When Bi3Li2NaS6 in C2/m, #12 ((010)-plane biaxial strain: +3%, cell clamped out of plane) is calculated with PBE+D4, the electron effective mass is 0.25 electron masses.
We ran LDA on Janus SnSSe in P3m1 and found that its electron effective mass is 0.30 electron masses.
We ran GFN1-xTB (tight binding) on SnSi4C5 in Imm2, #44 (+1% (001) biaxial strain) (remark: doubtful) and found that its electron effective mass is 0.46 electron masses.
When ScInGa2O6 in R3 (+1.5% biaxial strain in the (0001) plane, other dimensions held) is calculated with PBE, the electron effective mass is 0.29 electron masses.